Computed values

Compound	Symmetry	Method	Result
RuPSe	P21/c	HSE06	calculated min. direct gap 1.50 eV
CsAgCl2	Pna21	HSE06	calculated min. direct gap 3.64 eV
Bi2Sn5Te4Se4	P-3m1	HSE06	calculated min. direct gap 0.22 eV
InSbS3	Pnma	HSE06	calculated min. direct gap 2.27 eV
Li2PbO2	P21/m	HSE06	calculated min. direct gap 3.78 eV
Ba4As2O	I4mm	HSE06	calculated min. direct gap 1.26 eV; D_calc 5.15 g/cm³; decomposition energy (negative if stable) -15 meV atom⁻¹
Rb2AuSb	Cmcm	PBE	calculated min. direct gap 1.13 eV
PtGeI6	R3	rev-vdW-DF2	calculated min. direct gap 0.78 eV
silver tetrachloroaluminate	P21/c	r2SCAN+rVV10	calculated min. direct gap 3.77 eV